First-principles data

Calculations on a neutral zirconium-on-cobalt antisite (Zr_Co) in trigonal Co2 In3 Zr3 (P31m) (relative to the pure elements, supercell of 24 atoms) with PET-OMat-S (machine-learned potential) yield an energy of formation of 2.2 eV.

Calculations on a neutral vacancy on the silver sublattice (V_Ag) (site 1 of 2) in monoclinic Ag2 Cs1 Hf1 Rb1 Se4 (P2) (relative to the pure elements, supercell of 36 atoms) with PET-OMAD-S (machine-learned potential) yield an energy of formation of 0.8 eV.

Calculations on a neutral vacancy on the silicon sublattice (V_Si) (6-fold site) in monoclinic Hf2 Ni4 Si4 Zr1 (C2/m) (relative to the pure elements, supercell of 33 atoms) with DFT-HSE06 (remark: doubtful: it includes the strain energy of another functional's geometry) yield an energy of formation of 3.7 eV.

With DFT-PBEsol, we obtain for a neutral arsenic-on-sulfur antisite (As_S) in cubic As1 Cu3 S4 (P-43m) (relative to the pure elements, supercell of 32 atoms) an energy of formation of 1.1 eV.